Simulation summary

When trigonal TlHg2SbTe4 (P-3m1) is calculated with r²SCAN+rVV10, the atomic volume is 34 A^3/atom.

We ran r²SCAN, of the electrons alone, at long wavelengths on cubic Cs2LiInF6 (Fm-3m) and found that its RI is 1.536 and its birefringence is 0.000.

We ran r2SCAN on Mn2FeWO6 (R3) and found that its formation energy from the elements is -2.0 eV atom⁻¹.

We ran r2SCAN on tetragonal SmScSb (I4/mmm) (remark: 4f moments left out; the magnetic order is undecided) and found that its largest local moment is 0.65 μB, its μ0M is 0.21 T, its absolute DOS spin polarization at EF is 4 % and its energy of the lowest non-ferromagnetic order relative to the ferromagnetic state is -1 meV per magnetic atom.

When tetragonal Co2Be (I4/mcm) is calculated with r2SCAN, the largest local moment is 1.75 μB, the μ0M is 1.31 T and the absolute DOS spin polarization at EF is 56 %.

We ran r2SCAN on cubic BaCe2O4 (Fd-3m) and found that its calculated density is 5.74 g/cm3, its energy relative to competing phases is 22 meV atom⁻¹ and its cohesive energy per atom is 6.46 eV atom⁻¹.

When orthorhombic PtAl2MoO6 (Cmmm) is calculated with r2SCAN, the formation energy from the elements is -2.2 eV atom⁻¹.

We ran HSE06 on tetragonal KLa(O2)2 (I-42d) and found that its calculated band gap Eg is 5.4 eV.

When monoclinic MnO(SeO3) (P21/m) is calculated with r2SCAN, the largest local moment is 2.35 μB, the μ0M is 0.00 T and the energy of the lowest non-ferromagnetic order relative to the ferromagnetic state is -16 meV per magnetic atom. Experimentally, MnO(SeO3) (CuSO4 type, Pnma) has an ordered moment of 5 μB (for Mn, neutron diffraction).

When cubic Gd2RhPt (Fm-3m) is calculated with r2SCAN, the magnetization M is 3.6 μB per atom.

When hexagonal SrCo5Ga6 (P6/mmm) is calculated with r2SCAN, the magnetization M is 0.0 μB per atom.

We ran r2SCAN on KUF4 (Pnma) and found that its atomic volume is 16 A^3/atom.